Computed values

Within PBEsol, Zr3Pd4Bi4 (I-42m, tetragonal) is found to have an electron effective mass m* of 0.25 m_e.
InAl2P2Sb (I-4m2) was studied in SCAN, where its electron effective mass m* equals 0.37 m_e.
RbK2TeH (P4/mmm, tetragonal) was studied in r2SCAN, where its electron effective mass m* equals 0.46 m_e.
Within PBEsol, BaTa2S6 (P-31m) (remark: doubtful) is found to have an electron effective mass m* of 0.51 m_e.
Within LDA+U, Li8SF6 (R-3, rhombohedral) is found to have an electron effective mass m* of 0.65 m_e.
Within r2SCAN, ordered Cd0.75Mg0.25S0.75Te0.25 (P3m1, trigonal) is found to have an electron effective mass m* of 0.16 m_e.
BeHgZnTe3 (Imm2, orthorhombic) was studied in PBEsol, where its electron effective mass m* equals 0.08 m_e.
Within PBEsol, CsRbCd2P2 (P4mm) is found to have an electron effective mass m* of 0.26 m_e.
Within vdW-DF3-opt1, KRbNa2ZrS3Se (Cm, monoclinic) is found to have an electron effective mass m* of 0.60 m_e.
Within AM05, Ba6Se3Te2S (C2/m, monoclinic) (remark: doubtful) is found to have an electron effective mass m* of 0.42 m_e.
Na3HCl2 (P-3m1) was studied in r2SCAN, where its electron effective mass m* equals 0.42 m_e.
InIBr2 (Cm, monoclinic) was studied in r²SCAN+D3(BJ) (remark: doubtful), where its electron effective mass m* equals 1.04 m_e.